Calculated properties

crystal & symmetry & theory & atomic volume [Å3/atom] \\
\hline
LiO₆Sr₃Ta & No. 167 & r2SCAN & 14.1 \\
Ge₂Ni₃Sr & No. 194 & r2SCAN & 16.6 \\
rock-salt YBi & Fm-3m & r2SCAN & 31.6 \\
BiLa₃Te₂ & No. 164 & r2SCAN & 35.1 \\
CsO₃Pa & No. 221 & r2SCAN & 17.4 \\
Cu₂Zn & No. 164 & r2SCAN & 12.2 \\
AgCdAlTe3 & C2221 & HSEsol & 31.1 \\
Rb2SiAs2 & Ibam & HSE06 & 32.7 \\
Fe2TiSi & Fm-3m & r2SCAN & 11.2 \\
As₂ThY & No. 166 & r2SCAN+rVV10 & 25.7 \\
Co₂Hf₃In₃ & No. 189 & PBEsol & 18.0 \\
Ba₆O₄₂Ta₉Ti₇ & No. 8 & r2SCAN & 13.2 \\